HfO2 [Pca21], (100) surface, 5.2 Å film; DFT-LDA; ionisation energy: 7.6 eV
YScTa2O8 [P2, #3]; DFT (PBE) (remark: doubtful: it includes the strain energy of another functional's geometry); heat of formation: -3.2 eV/atom
GeIn2Te4, nanosheet; DFT (PBEsol); electronic DOS in a window of about ±0.4 eV centered on the Fermi energy: 0.301 states/eV per atom
PtNiAl2 [I4/mmm, #139]; SevenNet-0 (machine-learned potential); bulk modulus B0: 160 GPa
CoFe [Cmmm], (010) surface, 11.9 Å film; DFT (PBEsol); magnetization M: 2.2 μB per atom
WGe2 [I4/mmm, #139], (001) slab, 8.3 Å thick layer; DFT (PBE); surface energy: 1.4 J m-2
Sn3S2Se4 [R3], sheet, 1 layer; DFT-LDA (remark: doubtful); EA: 5.6 eV
LaCo2Ge2 [I4/mmm, #139], (101) slab, 3.8 Å thick layer; revPBE; electronic DOS in a window of about ±0.2 eV centered on the Fermi energy: 0.511 states/eV per atom